Calculations on Au<sub>2</sub>Nb (space group P6/mmm) (biaxially strained by -1.5% in the (11-20) plane) with GGA-PBEsol (remark: doubtful) yield an average band velocity magnitude at E<sub>F</sub> of 5.920 10⁵ m/s. With r²SCAN, we obtain for Au<sub>5</sub>Ag<sub>5</sub>Pt<sub>2</sub> (space group Pmmm) (uniaxial [010] strain of -1%) a DOS near E<sub>F</sub> (about ±0.4 eV) of 0.344 states/eV per atom, a strain energy of 0.425 meV/atom and a longitudinal stress in uniaxial tension (+) or compression (−) of -0.711 GPa. With PET-MAD-S 1.6 (machine-learned potential), we obtain for Be<sub>2</sub>ZnS<sub>3</sub> (space group Cc) a frequency of the lowest Γ-point optical mode (negative values denote imaginary frequencies) of 100.5 cm^-1. With MACE-MPA-0 (machine-learned potential), we obtain for Sc4FeZn (space group P4/mmm) (remark: without LO-TO splitting) a highest optical phonon frequency at Γ of 254 cm^-1. With PET-MAD-S 1.6 (machine-learned potential), we obtain for Pb<sub>3</sub>CdSe<sub>2</sub>Te<sub>2</sub> (space group R3m) an atomic volume of 30.5 Å3/atom. With WC, we obtain for KScC2O6 (space group #148) an electron band mass of 1.22 m0. Calculations on SnPt<sub>2</sub>Sr<sub>5</sub> (space group I4/mcm) with r²SCAN yield a calculated band gap of 0.00 eV. Calculations on C<sub>2</sub>H<sub>6</sub>Hg (space group P2<sub>1</sub>/c) with SCAN+rVV10 yield a calculated lowest direct band-gap energy E<sub>dir</sub> of 4.395 eV.